We ran DFT-r2SCAN on V substituting for Ta (13-fold site) in a sheet of Ta2S (25% V) and found that its a is 3.271 Å, its z_max − z_min of the atomic positions is 6.889 Å, its average distance from the dopant site to its 13 nearest neighbors is 2.898 Å and its change in the in-plane area per atom is -2.897 %. When an Ag-on-Ni substitution (Ag_Ni) in Au2NiFe (P4mm, No. 99) (1-in-8 replacement) is calculated with DFT-PBEsol, the a is 2.764 Å, the cell length c is 7.469 Å, the average distance from the dopant site to its 12 nearest neighbors is 2.723 Å and the lattice volume change on a per-atom basis is 1.516 %. When KNaSn2Cl6 (R3) is calculated with DFT-r2SCAN, the a is 7.694 Å and the cell length c is 18.90 Å. We ran DFT-r2SCAN on a Ni-on-Ga substitution (Ni_Ga) (6-fold site) in monoclinic Ga2O3 (with 12.5% nickel) and found that its a is 12.11 Å, its unit-cell parameter b is 3.045 Å, its cell length c is 5.821 Å, its average distance from the dopant site to its 6 nearest neighbors is 1.975 Å and its lattice volume change on a per-atom basis is -0.922 %. We ran DFT-r2SCAN on a Pb-on-Na substitution (Pb_Na) in LiNaS (P4/nmm, No. 129) (with 12.5% lead) and found that its a is 4.020 Å, its cell length c is 6.766 Å, its average distance from the dopant site to its 9 nearest neighbors is 3.020 Å and its lattice volume change on a per-atom basis is 4.646 %. We ran DFT-r2SCAN on a Cu-on-Ga substitution (Cu_Ga) in GaRh3CaGe (P-6m2, No. 187) (1-in-6 replacement) and found that its a is 5.632 Å, its cell length c is 3.717 Å, its average distance from the dopant site to its 6 nearest neighbors is 2.490 Å and its lattice volume change on a per-atom basis is -0.396 %. When HgZnSSe (Cm) is calculated with DFT-r2SCAN, the a is 7.034 Å, the unit-cell parameter b is 4.061 Å and the cell length c is 20.51 Å. When GeSi7 (P2/c, No. 13) is calculated with DFT-r2SCAN, the a is 7.732 Å, the unit-cell parameter b is 5.466 Å and the cell length c is 8.642 Å.